Simulation summary

orthorhombic WRuCuNi [No. 47]; DFT (LDA); average DOS within approximately ±0.4 eV of the Fermi level: 0.732 states/eV per atom
rhombohedral Ta2NbIn2Se6 [No. 155], (10-11) surface plane, 10.1 Å slab; DFT-r2SCAN; surface energy per unit area: 0.85 J/m²
orthorhombic ordered Sc3Hf0.5Zr0.5 [No. 25]; DFT-HSE06; computed energy gap: 0.00 eV
triclinic MgTiSiO5 [No. 1], Bi incorporated on the Mg sublattice (Bi_Mg) (site 2 of 2), 1 out of 4; DFT-r2SCAN; computed maximum gap around the Fermi energy: 3.119 eV; computed E_LUMO − E_HOMO: 0.000 eV
tetragonal Fe4Al3Ge [No. 123], Pb incorporated on the Al sublattice (Pb_Al) (site 2 of 2), 1 out of 12; DFT-PBEsol (remark: doubtful); total spin magnetic moment of the cell: 6.037 Bohr magnetons
YSeF [Pnma], neutral Se vacancy, 24-atom cell; DFT-PBEsol; average nearest-neighbor outward relaxation at the defect site: -0.022 Å; largest host-atom relaxation distance: 0.223 Å
orthorhombic ZrW2MoS8 [No. 25]; rev-vdW-DF2; average DOS within approximately ±0.4 eV of the Fermi level: 0.295 states/eV per atom
Ru4RhNi [P3m1], (11-20) surface, 6.7 Å film; r2SCAN+rVV10; work function φ: 4.56 eV
monoclinic Na2YScSe4 [No. 10]; DFT-PBEsol; arithmetic mean of the Voigt and Reuss shear moduli: 27.87 GPa; polycrystalline Young's modulus (Hill): 68.96 GPa; ν (Hill average): 0.237
tetragonal WCo3Al2 [No. 123], (101) surface plane, 10.5 Å slab; DFT-r2SCAN (remark: doubtful); total magnetic moment per atom: 0.13 μB per atom
Hf6VAs2 [P31m], Zr substituting for Hf (12-fold site), 1 in 18; optB88-vdW; average DOS within approximately ±0.4 eV of the Fermi level: 0.768 states/eV per atom
orthorhombic Sr2La2O5 [No. 64], Hf incorporated on the La sublattice (Hf_La), 1 out of 8; DFT-r2SCAN; cell parameter a: 12.38 Å; unit-cell parameter b: 6.826 Å; unit cell dimension c: 6.705 Å; mean dopant-site bond length (CN = 8): 2.491 Å; volume change per atom: -1.332 %
monoclinic Ba4AgGe [No. 15], neutral Ge-on-Ag antisite defect (Ge_Ag), vs. pure elements, 24 atoms/cell; DFT-HSE06 (remark: doubtful: it includes the strain energy of another functional's geometry); formation energy E_f: -1.21 eV
cubic NaMoF6 [No. 225], (001) surface plane, 12.6 Å slab; MACE-MPA-0 (machine-learned potential); surface energy per unit area: 0.14 J/m²
WAlO4 [C2/m], Ge substituting for Al, 1 in 6; r2SCAN-L; computed maximum gap around the Fermi energy: 0.851 eV; computed E_LUMO − E_HOMO: 0.319 eV
trigonal In2Ga4P3Sb3 [No. 156], neutral In vacancy (V_In) (next to 3 P and 1 Sb), vs. pure elements, 48 atoms/cell; r2SCAN+rVV10; formation energy E_f: 3.32 eV